Computed values

We ran B2GP-PLYP-D3(BJ)//ωB97X-D3(BJ) on the gas-phase dissociative ionization e⁻ + InBr3(PMe3) → InBr3⁺ + PMe3 + 2 e⁻ (remark: not checked against measurements) and found that its thermochemical threshold energy at 0 K is 11.72 eV.
We ran rev-vdW-DF2//r2SCAN+rVV10 on tricarbonyl(trimethylenemethane)ruthenium adsorbed on a full inhibitor layer of 2,2,6,6-tetramethyl-3,5-heptanedione (enol) (bound by Hthd + NH2* → C11H19O2* + NH3; 1.7 per nm²) on a-Si3N4 with an areal density of 4.3 per nm² for NH2 and 4.3 per nm² for NH (1.16 nm² supercell) (remark: not checked against measurements; one patch of a glass that a learned potential made; the slab has a lower form) and found that its molecular adsorption energy (negative if bound) is -0.45 eV.
When an O atom (neighbours Zn at 1.90 Å (which has 4 O), In at 2.08 Å (4 O), In at 2.18 Å (5 O); 2.62 Å from the defect) at interstitial H (charge -1; as H on metal; nearest metals In at 1.9 Å, In at 2.1 Å, Ga at 3.1 Å, Ga at 3.1 Å and Zn at 3.4 Å) in low-density amorphous InGaZnO4 (5.24 g/cm³) is calculated with r2SCAN ΔSCF (remark: not checked against measurements; a learned potential made the glass; usually not the lowest form at this charge; without the cell's charged background, about 0.2 eV higher per unit of positive charge), the core-level O 1s binding-energy shift (relative to its element's mean in the defect-free film) is -1.04 eV.
When B-site Gd (Gd_B) in h-BN is calculated with r2SCAN+rVV10, the distance from the Gd atom to its nearest neighbour, N (charge +1) is 2.13 Å, the displacement of the Gd atom from the lattice site (charge +1) is 1.29 Å, the distance from the Gd atom to its nearest neighbour, N (charge 0) is 2.13 Å, the displacement of the Gd atom from the lattice site (charge 0) is 1.10 Å, the distance from the Gd atom to its nearest neighbour, N (charge -1) is 2.15 Å and the displacement of the Gd atom from the lattice site (charge -1) is 1.15 Å.
We ran DFT (r2SCAN) on Si on Hf's site next to Si on Hf's site in monoclinic HfO2 (P21/c) (charge 0) (remark: such values missed their lab check) and found that its initial-state O 1s binding-energy shift from the perfect crystal (one atom 1.4 Å from the defect's centre) is -0.47 eV, its initial-state O 1s binding-energy shift from the perfect crystal (one atom 1.9 Å from the defect's centre) is 0.20 eV, its initial-state O 1s binding-energy shift from the perfect crystal (one atom 2.1 Å from the defect's centre, the lower in value of 2 sorts there) is 0.55 eV, its initial-state O 1s binding-energy shift from the perfect crystal (one atom 2.1 Å from the defect's centre, the higher in value of 2 sorts there) is 0.66 eV, its initial-state O 1s binding-energy shift from the perfect crystal (one atom 2.4 Å from the defect's centre) is 0.14 eV and its initial-state O 1s binding-energy shift from the perfect crystal (one atom 2.9 Å from the defect's centre) is 0.20 eV.
When the aqueous conversion of [Hf(H3SiO4)(OH)3(H2O)2] (distorted octahedral, singlet, ligand bound by 1 O, protonated at O ×3) to [Hf(H3SiO4)(OH)3(H2O)] (trigonal bipyramidal, singlet, ligand bound by 1 O, protonated at O ×3) (balanced by liquid water; ligand, in any protonation state: silicate) is calculated with PBE0-D3(BJ)/SMD//B3LYP-D4 with no outer waters (remark: not checked against measurements), the standard Gibbs energy change at 25 °C is 4.9 kJ/mol.
We ran DFT (r2SCAN) on a free-standing (110) slab, 0.99 nm thick, of Al2Cu (I4/mcm) (9 atomic layers, Al termination on both faces, as-cut d12 = 1.35 Å to the subsurface Al layer, ordered H overlayer on the top face, coverage 4.9 atoms nm⁻²) (remark: this method missed its lab check on elements' work functions) and found that its work function (mean of the top and bottom faces) is 4.40 eV.
When the reaction C5H7O2* + H2 → Hacac + H* at a full inhibitor layer of acetylacetone (enol) (bound by Hacac + OH* → C5H7O2* + H2O; 2.0 per nm²) on amorphous TiO2 film surface with an areal OH density of 4.1/nm² (10 Pa gas pressure, 1.46 nm² cell) is calculated with transition-state theory on r2SCAN+rVV10 (remark: this method missed its lab check on layers' densities and losses; one patch of a glass that a learned potential made; the loss may only thin the layer), the log10 of the net rate per site in s⁻¹, ignoring competing reactions (150 °C) is -19.3, the log10 of the net rate per site in s⁻¹, ignoring competing reactions (250 °C) is -14.1, the log10 of the net rate per site in s⁻¹, ignoring competing reactions (350 °C) is -10.7 and the log10 of the net rate per site in s⁻¹, ignoring competing reactions (450 °C) is -8.3.
When a single interstitial W atom in a-Ta50C25N25 (geometry-optimized from the largest cavities, site average) is calculated with RPBE on r2SCAN geometries (remark: not checked against measurements; a learned potential made the glass; the glass settled further at some sites), the solution energy (against bulk W) is 0.80 eV.
We ran ωB97X-D3(BJ) on the gas-phase ligand exchange Pt(MeCp)(CH3)3 + AlH3 → PtH(MeCp)(CH3)2 + AlH2(CH3) and found that its transition-state entropy at 298 K and 1 bar (relative to the separated reactants, singlet path, step 2 of 2) is -165.1 J/(mol K) and its zero-point contribution to the transition-state enthalpy (relative to the separated reactants, singlet path, step 2 of 2) is 11.3 kJ/mol.
We ran transition-state theory on optB88-vdW//r2SCAN+rVV10 on the reaction O-H* + Hf(MeCp)2Me2 → O-Hf(MeCp)2Me* + CH4 (Hf(MeCp)2Me2 = dimethylbis(methylcyclopentadienyl)hafnium) at a full inhibitor layer of (dimethylamino)trimethylsilane (bound by SiMe3(NMe2) + H* → SiC3H9* + C2H7N; 2.8 per nm²), less one molecule per cell, on amorphous SiO2 film surface with an areal OH density of 4.1/nm² (10 Pa gas pressure, 1.45 nm² cell) (remark: not checked against measurements; one patch of a glass that a learned potential made; the slab has a lower form; with estimated vibrations) and found that its log10 of the net rate per site in s⁻¹, ignoring competing reactions (150 °C) is -3.0, its log10 of the net rate per site in s⁻¹, ignoring competing reactions (250 °C) is -2.9 and its log10 of the net rate per site in s⁻¹, ignoring competing reactions (350 °C) is -2.8.
We ran LAK + Boltzmann transport on bcc Mo(211) roughened by 0.5 monolayer of its own atoms on random lattice sites and then with 4.1 Cl atoms per nm², deposited at random and annealed (averaged over 2 independent structures, in-plane cell area 146 Å²) (remark: the same calculation in r2SCAN missed its lab check) and found that its diffuseness 1 - p of electron scattering (share of drift momentum lost, 0 if specular) is 0.796, its added resistivity times thickness per surface of a thick film (averaged over current directions) is 9.44 μΩ cm nm, its added resistivity times thickness per surface of a thick film (current along [1-1-1]) is 8.13 μΩ cm nm and its added resistivity times thickness per surface of a thick film (current along [01-1]) is 10.74 μΩ cm nm.
We ran r2SCAN+rVV10//rev-vdW-DF2 on the reaction CH3I* → CH3* + I* on Al/Ni-terminated NiAl(110) (remark: not checked against measurements) and found that its reaction energy (each species adsorbed separately) is -1.31 eV.
We ran r2SCAN-D4//ωB97X-D3(BJ) on dissociative electron capture by BaBr to give Ba + Br⁻ in the gas phase (remark: not checked against measurements) and found that its thermochemical threshold energy at 0 K is 1.13 eV.
We ran LC-ωPBE-D3(BJ)/SMD//B3LYP-D4 on the aqueous cleavage of the Sn-O bond of Sn(CH3)(OH)2-OSn(OH)2CH3 (a cluster model of a tin-oxo resist) by acetic acid (alternative path (not the lowest found) with the incoming ligand adding to the metal first, 3 extra explicit waters, 1 M etchant) (remark: this method missed its lab check; rough, as a constrained structure stands in for a saddle; the metal has fewer neighbors than in many solids, so may react far more easily than its film; the metal may hold too few waters; ωB97M-V's barriers on metals are below measured ones; forms with a further bridge, which can be much lower, were left out) and found that its Gibbs energy barrier at 25 °C (largest rise from the reactants or any minimum reached first) is 29.2 kJ/mol.
We ran ωB97M-V//ωB97X-D3(BJ) on the SiCl3 + Cl⁻ channel of DEA to gaseous SiCl4 (remark: not checked against measurements) and found that its thermochemical threshold energy at 0 K is 1.15 eV.
We ran r2SCAN + Boltzmann transport with a constant mean free path on Re2SbO6 (C2/c) (relaxed using the r2SCAN functional, b the shortest axis and a the longest) (remark: not checked against measurements) and found that its transverse orbital magnetoresistance Δρ/ρ (averaged over three axes, with field times mean free path at 100 T nm) is 1.4 %, its transverse orbital magnetoresistance Δρ/ρ (averaged over three axes, with field times mean free path at 1000 T nm) is 43 %, its longitudinal orbital magnetoresistance Δρ/ρ (averaged over three axes, with field times mean free path at 100 T nm) is 0.59 % and its longitudinal orbital magnetoresistance Δρ/ρ (averaged over three axes, with field times mean free path at 1000 T nm) is 12 %.
We ran transition-state theory on rev-vdW-DF2//r2SCAN+rVV10 on the reaction H* + H* → H2(g) (recombinative desorption) at the two atoms of one dimer (Si-H and Si-H) on H/Si(001)-(2×1) with one subsurface As atom under the active site (2.36 nm² surface cell) (remark: r2SCAN+rVV10 missed its lab check on barriers) and found that its log10 of the rate constant of crossing the barrier in s⁻¹ (400 °C) is -1.2, its log10 of the rate constant of crossing the barrier in s⁻¹ (600 °C) is 2.3, its log10 of the rate constant of crossing the barrier in s⁻¹ (800 °C) is 4.5 and its log10 of the rate constant of crossing the barrier in s⁻¹ (1000 °C) is 6.0.
When Ge-site Y (Y_Ge) in α-GeTe is calculated with r2SCAN+rVV10 with HSE06 band edges (remark: a further charge may be stable; this method missed its lab check), the highest stable charge is 1 e and the lowest stable charge is 0.00 e.
We ran scalar-relativistic LDA on a free pair of neutral nitrogen and tellurium atoms (pair energy minus the sum of the isolated-atom energies, lowest state found) (remark: not checked against measurements) and found that its interaction energy (1 Å apart) is 63.49 eV, its interaction energy (1.1 Å apart) is 37.54 eV, its interaction energy (1.2 Å apart) is 20.56 eV, its interaction energy (1.3 Å apart) is 9.794 eV, its interaction energy (1.4 Å apart) is 3.173 eV and its interaction energy (1.5 Å apart) is -0.744 eV.
When H3PO4-mediated Si–O bond hydrolysis in Si(OSiH3)(OH)2–OSiH3 (SiO2 cluster model) in water (3 additional explicit H₂O, etchant at 1 mol L⁻¹, associative reaction path) is calculated with LC-ωPBE-D3(BJ)/SMD//B3LYP-D4 (remark: this method missed its lab check; in ωB97M-V/SMD it lies below a neighboring minimum, so is no barrier from that side), the Gibbs energy of the second transition state relative to the separated reactants (2 H transfers, 25 °C) is 75.2 kJ/mol and the Gibbs energy of the third transition state relative to the separated reactants (Si-O breaks and H transfer, 25 °C) is 80.1 kJ/mol.
We ran r2SCAN+rVV10 on 2D NbOCl2 (monolayer, NbOI2 prototype) (at +2% strain along the metal-oxygen chain axis with the other axis held, relaxed from a polar start) (remark: this method missed its lab check) and found that its polar displacement of the metals along the metal-oxygen chain axis is 0.181 Å.
When tricarbonyl(1,3-cyclohexadiene)ruthenium adsorbed on amorphous Ta2O5 with 4.7 OH per nm² (1.27 nm² cell, gas at 10 Pa) is calculated with transition-state theory on optB88-vdW//r2SCAN+rVV10 (remark: not checked against measurements; one patch of a glass that a learned potential made; the slab has a lower form), the log10 of the equilibrium fractional coverage by the intact molecule, ignoring reactions (250 °C) is -3.2.
We ran RPBE//r2SCAN+rVV10 on the reaction SiH4(g) → SiH3* + H* (dissociative adsorption; SiH3 goes to the N atom and H to the Al atom) at two bonded surface atoms (bare Al and bare N) on clean AlN(10-10) surface (1.23 nm² surface cell) (remark: not checked against measurements) and found that its adsorption energy before reaction (negative if bound) is -0.07 eV and its reaction energy (from the separated reactants to the product) is -1.75 eV.